Computed values

| formula | symmetry | case | method | remark | ionization potential (IP) [eV] |
|---|---|---|---|---|---|
| SbO2 | Pnna | (010) surface, ending in half a plane of Sb over O, from the bulk band edges | r2SCAN meta-GGA | - | 5.61 |
| monoclinic Ag₂TiO₃ (110) surface | C2/c, no. 15 | half a layer of Ag termination above O, from the bulk band edges | r2SCAN meta-GGA | - | 5.66 |
| rhombohedral Ca₃WO₆ (213̄4) surface | R3̄, no. 148 | Ca termination above CaO₃, from the bulk band edges | HSE06 hybrid DFT | - | 6.34 |
| Tl2HfSe3 | P21/m | (100) surface, ending in Tl over Se, from the bulk band edges | HSE06 hybrid DFT | - | 3.83 |
| rhombohedral RbYS₂ (101̄4) surface | R3̄m, no. 166 | S termination above RbY, from the bulk band edges | r2SCAN+rVV10 | - | 4.93 |
| orthorhombic C₇H₈BNO₂ (001) surface | P2₁2₁2₁, no. 19 | H termination above CH, H, H, CO, H, BO, C, HN and CH, from the bulk band edges | HSE06 hybrid DFT | - | 6.80 |
| huntite-type HoAl₃(BO₃)₄ (112̄3) surface | - | half a layer of O termination above Al (out of Al₂BO), B, 2 O (out of 3 O), half a layer of O, O, half a layer of B, Al, 2 O, 2 O, Al₂B (out of Al₂BO) and B, from the bulk band edges | HSE06 hybrid DFT | 4f levels left out | 8.65 |
| blödite-type Na₂Ni(SO₄)₂·4H₂O (010) surface | - | O termination above O, S (out of SO), OH, O (out of SO), H, OH and Na, from the bulk band edges | HSE06 hybrid DFT | - | 10.06 |
| tetragonal CuGa₄AlTe₈ (101) surface | P4̄2m, no. 111 | 2 Te termination above 2 Ga, from the bulk band edges | HSE06 hybrid DFT | - | 5.46 |
| tetragonal Al₂S₃ (001) surface | I4₁/amd, no. 141 | 2 S termination above 2 Al, from the bulk band edges | r2SCAN meta-GGA | - | 6.13 |
| Ca2RhNbO6 | P21/c | (001) surface, ending in Ca2O2 over 2 O, from the bulk band edges | HSE06 hybrid DFT | - | 4.26 |
| SiAs4Se8 | F-43m | (100) surface, ending in As2Se4 over Si, from the bulk band edges | HSE06 hybrid DFT | - | 5.48 |